Calculated properties

Crystal, Symmetry, Case, Theory, Remark, Result
Sc4Sb3Se, Pm-3m, on the lattice of Sc4As3Se, PBEsol, -, electron-phonon coupling strength λ 0.212; mean free path le of conduction electrons at 300 K 12.96 nm
zirconium cadmium carbide Zr3CdC, #221, -, PBEsol, -, electron-phonon coupling strength λ 0.352; mean free path le of conduction electrons at 300 K 5.020 nm
TaWRu4Rh2, C2/m, -, r²SCAN, -, electron-phonon coupling strength λ 0.533; mean free path le of conduction electrons at 300 K 6.066 nm
WTa, Fd-3m, on the lattice of WMo, PBEsol, -, electron-phonon coupling strength λ 0.335; mean free path le of conduction electrons at 300 K 14.02 nm
intermetallic Ru3PdAl4, #47, -, r²SCAN, -, electron-phonon coupling strength λ 0.248; mean free path le of conduction electrons at 300 K 15.89 nm
ordered RuGa0.5Al0.5, #225, cell parameters taken from Co2GaAl, PBEsol, -, electron-phonon coupling strength λ 0.292; mean free path le of conduction electrons at 300 K 11.08 nm
intermetallic Y2CoSn3, #8, -, r²SCAN, -, electron-phonon coupling strength λ 0.491; mean free path le of conduction electrons at 300 K 3.364 nm
MgSc2Al, Fm-3m, -, PBEsol, -, electron-phonon coupling strength λ 0.177; mean free path le of conduction electrons at 300 K 8.217 nm
tantalum zirconium germanide Ta2ZrGe6, #21, -, r²SCAN, -, electron-phonon coupling strength λ 0.264; mean free path le of conduction electrons at 300 K 13.61 nm
intermetallic Ti2TaAl, #225, -, r²SCAN, -, electron-phonon coupling strength λ 0.653; mean free path le of conduction electrons at 300 K 2.454 nm
TaMoW2, Fm-3m, -, r²SCAN, doubtful: two programs disagree under PBEsol, electron-phonon coupling strength λ 0.238
intermetallic CuAl5, #47, cell parameters taken from AgAl5, r²SCAN, -, electron-phonon coupling strength λ 0.559; mean free path le of conduction electrons at 300 K 12.18 nm
Y4CSeS2, #10, -, r²SCAN, -, electron-phonon coupling strength λ 0.352; mean free path le of conduction electrons at 300 K 7.372 nm
osmium oxide OsO2, #136, +5.4% [110]/[001] shear strain, PBEsol, -, electron-phonon coupling strength λ 0.717; mean free path le of conduction electrons at 300 K 5.673 nm
ZrRuRhGa, F-43m, -, r²SCAN, doubtful, electron-phonon coupling strength λ 0.035; mean free path le of conduction electrons at 300 K 67.44 nm
half-Heusler MgAuSn, -, -, r²SCAN, -, electron-phonon coupling strength λ 0.313; mean free path le of conduction electrons at 300 K 16.83 nm
ordered Ba0.75Ca0.25, #25, -, PBEsol, doubtful, electron-phonon coupling strength λ 0.328; mean free path le of conduction electrons at 300 K 3.656 nm
Y2In3Al3, Pmmm, -, r²SCAN, -, electron-phonon coupling strength λ 0.387; mean free path le of conduction electrons at 300 K 11.28 nm
titanium hafnium molybdenum silicide TiHfMoSi6, #3, -, r²SCAN, -, electron-phonon coupling strength λ 0.260; mean free path le of conduction electrons at 300 K 13.67 nm
scandium rhodium boride Sc2Rh6B, #225, cell parameters taken from Ti2Rh6B, r²SCAN, -, electron-phonon coupling strength λ 0.256; mean free path le of conduction electrons at 300 K 10.40 nm
intermetallic Ba4Ag, #221, -, r²SCAN, doubtful, electron-phonon coupling strength λ 0.174; mean free path le of conduction electrons at 300 K 8.673 nm
scandium magnesium oxide Sc3MgO, #221, cell parameters taken from Sc3ZnO, PBEsol, -, electron-phonon coupling strength λ 0.175; mean free path le of conduction electrons at 300 K 10.35 nm
intermetallic ScIr2In, #225, cell parameters taken from ScNi2In, PBEsol, -, electron-phonon coupling strength λ 0.043; mean free path le of conduction electrons at 300 K 79.94 nm
LiAl3, Cmmm, -, PBEsol, -, electron-phonon coupling strength λ 0.508; mean free path le of conduction electrons at 300 K 12.96 nm